First-principles data

Formula & Symmetry & Case & Functional & Remark & Total magnetic moment per cell [μB] & Highest spin magnetic moment among all atomic sites [μB] \\
\hline
MnWO4 & Cmcm & neutral O vacancy (3-fold site), 36-atom cell & r²SCAN+rVV10 & not the ground state & 30 & 4.317 \\
Al₂GaP₃ & #156 & neutral missing gallium atom (site 2 of 2), 48-atom cell & GGA-PBEsol & doubtful: the moment doesn't fit the electron count, so bands are partly filled on this k-mesh & 1.218 & 0.263 \\